First-principles data

* OH-terminated α-cristobalite SiO₂(101) bearing 4.9 single Si–OH groups per square nanometer, N atom (in C6H18N3Sn; bonded to 2 C and Sn) of the adsorbed product of the step O-H* + Sn(NMe2)4 → O-Sn(NMe2)3* + HNMe2, θ = 0.61 nm⁻²: r2SCAN+rVV10 (remark: the product may have lower forms) N-C bond distance 1.45 Å, N-Sn bond distance 2.02 Å, vertical offset Δz from the highest non-H atom of the pre-adsorption surface 3.1 Å